DFT results

DFT-HSE06 run on HfCu2Ni [#31] (remark: doubtful: it includes the strain energy of another functional's geometry) finished: ΔE_mix vs. Pmmn HfNi3 and Pmmn HfCu3 = -3.584 meV/atom